DFT results

Compound, Symmetry, Case, Theory, Result
AgCu2AuSn2, I4mm, -, PET-MAD-S 1.6 (machine-learned potential), volume 18.3 Å³ per atom
tetragonal Hf4 N3, "I4/mmm, #139", +0.75% uniaxial strain along [001], PET-OMat-S (machine-learned potential), "energy relative to the unstrained cell 0.734 meV/atom; uniaxial stress, positive in tension 2.420 GPa"